DFT results

La2AgScSe5 (Cmc21) by r²SCAN+rVV10 -> mean electron mass 0.90 m_e
CoMnLaC2 (I-4m2, no. 119) by DFT (r2SCAN) -> mean Bader basin volume (La) 19.9 Å³, mean Bader basin volume (Mn) 8.9 Å³, mean Bader basin volume (Co) 9.8 Å³, mean Bader basin volume (C) 12.1 Å³
Ag2As2O7 (C2/c, no. 15) by r²SCAN shifted to the HSE06 gap -> refractive index at 589 nm (nearly perpendicular to the bc plane) 1.83, refractive index at 589 nm (at 3° from c) 4.05, refractive index at 589 nm (along b) 5.22
NiGeP (Pmn21) by DFT (r2SCAN) -> electrons per atom (filled shells, Ni 3d) 8.8, band centre from the Fermi level (filled shells, Ni 3d) -2.97 eV, electrons per atom (filled shells, Ge 4s) 1.5, band centre from the Fermi level (filled shells, Ge 4s) -8.51 eV, electrons per atom (filled shells, Ge 4p) 2.7, band centre from the Fermi level (filled shells, Ge 4p) -3.89 eV
V2CrS4 (C2/m, no. 12) by hybrid DFT (HSE06) -> hole mass in the heaviest direction 1.2 m_e, hole density of states mass 0.88 m_e, effective density of valence states at 300 K 2.1e+19 per cm³
C24H38Si2 (P-1, no. 2) by r²SCAN+rVV10 -> theoretical least direct gap 2.99 eV
Sc4C2SbSe (P-6m2, no. 187) by DFT (r2SCAN) -> states at the Fermi level 0.17 per eV per atom
GaMnMgO4 (P4122, no. 91) by r²SCAN+U shifted to the HSE06 gap -> refractive index at 589 nm (across c) 2.04, refractive index at 589 nm (along c) 1.86
SnCoFe2 (F-43m, no. 216) by DFT (r2SCAN) -> electrons per atom (filled shells, Fe 3d) 6.8, band centre from the Fermi level (filled shells, Fe 3d) -2.61 eV, electrons per atom (filled shells, Co 3d) 8.0, band centre from the Fermi level (filled shells, Co 3d) -2.17 eV, electrons per atom (filled shells, Sn 5s) 1.4, band centre from the Fermi level (filled shells, Sn 5s) -8.91 eV
CaSn5 (P6/mmm) by DFT (r2SCAN) -> unscreened plasma energy of free electrons 6.98 eV, least unscreened plasma energy over polarisations 5.35 eV, lowest plasmon 13.02 eV, plasmonic quality −ε1/ε2 at 633 nm 1.1, sunlight absorbed by an opaque piece 20 %, daylight through a 10 nm film 14 %
Al3Zn5Y2 (P-4m2, no. 115) by DFT (r2SCAN) -> plasma frequency 5.04 eV, rms Fermi velocity 7.61 ×10⁵ m/s, resistivity times mean free path 15.2 ×10⁻¹⁶ Ω m², lowest plasma frequency 4.75 eV, highest plasma frequency 5.19 eV, resistivity times mean free path along best axis 14.6 ×10⁻¹⁶ Ω m²
Pt5PdP (P4/mmm, no. 123) by DFT (r2SCAN) -> bulk modulus 237 GPa